diamond cubic Si (Fd-3m), vacancy of Si next to a vacancy of Si, charge +1, spin 1/2, about C2h symmetry, nucleus: Si with 4 Si at 2.36 Å, 5.88 Å from the atom with the most spin, mean of 2 alike
functional: HSE06
remark: the ground state is unsure; not the lowest state that a search found; the isotropic part lacks core polarization
eigenvalue of A(²⁹Si) closest to zero: -8.90 MHz
middle principal silicon-29 HFC value by magnitude: -9.70 MHz
largest-magnitude principal value of the ²⁹Si hyperfine tensor: -12.1 MHz